Within r2SCAN+rVV10//rev-vdW-DF2, the elementary step Ir(CH₂CHCH₂)(CO)₃* + O* → Ir(CO)₃* + CH₂CH(CH₂)O* on Ir(100) (remark: the same calculation in rev-vdW-DF2 missed its lab check; no saddle was found on the path) is found to have a peak energy of the proposed reaction pathway with respect to the separately adsorbed reactants of 2.40 eV.